Calculated properties

crystal; space group; system; method; result
Sc-Ag compound Sc2Ag3; I4/mmm; external pressure of 7.5 GPa; PBEsol; lowest optical phonon frequency at Γ (imaginary shown as negative) 104.1 cm-1
TiPtS2Se2; Cm; -; rev-vdW-DF2; "lowest optical phonon frequency at Γ (imaginary shown as negative) 92.04 cm-1; Tr(κ_L)/3 at 300 K 10.45 W/m·K; average κ_L at 300 K (isotopically pure) 10.66 W/m·K"
InAl4NAs4; R3m; -; r²SCAN; lowest optical phonon frequency at Γ (imaginary shown as negative) 46.76 cm-1
FeCoNi2; P4/mmm; +2% biaxial strain in the (001) plane, other dimensions held; r²SCAN; lowest optical phonon frequency at Γ (imaginary shown as negative) 186.9 cm-1
Nb-Ni-Al compound NbNi6Al; P-6m2; -; PBEsol; lowest optical phonon frequency at Γ (imaginary shown as negative) 133.4 cm-1
HfSnS2Te2; P3m1; -; rev-vdW-DF2; lowest optical phonon frequency at Γ (imaginary shown as negative) 18.79 cm-1
Cd4Mg2Se3STe2; C2; -; HSE06; lowest optical phonon frequency at Γ (imaginary shown as negative) 42.22 cm-1
strontium calcium arsenide (SrCa2As2); P-3m1; -; PBEsol; "lowest optical phonon frequency at Γ (imaginary shown as negative) 96.78 cm-1; orientationally averaged electronic relative permittivity ε_r,∞ 7.484; Tr(κ_L)/3 at 300 K 2.958 W/m·K; lattice thermal conductivity perpendicular to the c axis at 300 K 2.803 W/m·K; lattice contribution to the c-axis thermal conductivity at 300 K 3.267 W/m·K; average κ_L at 300 K (isotopically pure) 2.968 W/m·K"